Calculated properties

formula, case, method, isotropic ¹³C hyperfine coupling constant [MHz], ¹³C anisotropic hyperfine parameter b (A∥ = a + 2b) [MHz], site spin magnetisation (Voronoi-cell integration) [electrons]
diamond (C), "vacancy-S pair (VC–SC), charge -1, spin 1/2, about D3d symmetry, nucleus: C with 4 C at 1.54 to 1.55 Å, 3.18 Å from the atom with the most spin, mean of 6 alike", PBEsol on HSE06 geometries, 7.52, 0.47, 0.004
4H-CSi, "Rh interstitial (Rh_i), 4H polytype, charge +2, spin 1/2, about Cs symmetry, nucleus: C with 4 Si at 1.88 to 1.99 Å and 1 Rh at 2.32 Å, 2.32 Å from the atom with the most spin", DD-PBE0 on HSE06 geometries, 56.5, 10.9, 0.113